Calculated properties

Q: What does r2SCAN meta-GGA give for PrCo2In [Pmma, no. 51]?
A: The states at the Fermi level is 0.51 per eV per atom.

Q: What does r²SCAN+rVV10 give for BaZnAl [Cmcm, no. 63]?
A: The states at the Fermi level is 0.50 per eV per atom.

Q: What does r2SCAN meta-GGA give for Sr3Pd3Zn [C2/m, no. 12]?
A: The states at the Fermi level is 0.35 per eV per atom.

Q: What does r²SCAN+U give for Ag2CuF5 [Pbam, no. 55]?
A: The states at the Fermi level is 0.40 per eV per atom.

Q: What does r2SCAN meta-GGA give for Ag4SO4 [I-42m, no. 121]?
A: The states at the Fermi level is 0.021 per eV per atom.

Q: What does r2SCAN meta-GGA give for Ca3Rh4Sn2 [C2/m, no. 12]?
A: The states at the Fermi level is 0.61 per eV per atom.

Q: What does r2SCAN meta-GGA give for VPdCu [P4/nmm, no. 129]?
A: The states at the Fermi level is 0.57 per eV per atom.

Task: estimate the r2SCAN meta-GGA result for PrAu2Al2 [P4/nmm].
Answer: states at the Fermi level 0.47 per eV per atom